Calculated properties

At the HISS + one-dimensional multiphonon theory with HSE06 coupling level, a complex of substitutional Sc on the Ga site and the F interstitial (Sc_Ga–F_i) in wurtzite gallium(III) nitride (net spin 1 μB at charge 0 and 0 μB at charge -1) (remark: one charge is never the lowest (negative U); one vibration describes it poorly; from an extrapolated curve; other routes probably dominate; such values missed their lab check badly, and real capture can be far faster) shows a direct NMP hole capture cross section, 300 K, charge state -1 of 1.6e-15 cm². According to r2SCAN, the Nb interstitial (Nb_i) in dinickel silicide (#62) (remark: not checked against measurements; the whole cell distorts, so it may depend on the cell's size; it pushes an atom of Ni off its site) has a Nb defect formation energy (reference: elemental bulk Nb) of 3.71 eV.